Computed values

Crystal & Space group & Case & Theory & Remark & Result \\
\hline
tetragonal VNbHf4Ge4 & P4/m & - & r²SCAN & - & density 10.83 g/cm3; average nearest-neighbor distance ⟨d$_{NN}$⟩ 2.617 Å; a-axis length 6.825 Å; cell length c 3.780 Å; avg. distance from Nb to its 4 NNs 2.708 Å; avg. distance from V to its 4 NNs 2.633 Å \\
LaRu2In2B & P4/mmm & neutral He interstitial, 24-atom cell, from the pure elements & r²SCAN+D3(BJ)+SOC & doubtful: it includes the strain energy of another functional's geometry & E$_{f}$ 1.81 eV \\
Zr$_{2}$Ni$_{7}$ & C2/m & (001) face, t$_{film}$ = 6.0 Å & r²SCAN & - & work function Φ 4.91 eV \\
ordered Ba$_{0.5}$Sr$_{0.25}$Ca$_{0.25}$O & P2/m & neutral $\mathrm{Vac_{Ca}}$, supercell of 32 atoms & DSH & - & calculated largest gap near E$_{F}$ 2.419 eV; calculated HOMO-LUMO energy gap ΔE$_{HL}$ 0.577 eV; total spin magnetic moment of the cell 2 μB; highest spin magnetic moment among all atomic sites 0.509 μB \\